{"compound": "zinc-blende InP", "space_group": "F-43m", "system": "interstitial P, charge +3, Td symmetry", "method": "PBEsol at r²SCAN's lattice", "remark": "further local modes may be missing; may depend on the cell's size and k-points", "interatomic distance d_P–P from the defect P, averaged over 4 adjacent P atoms [Å]": 2.380}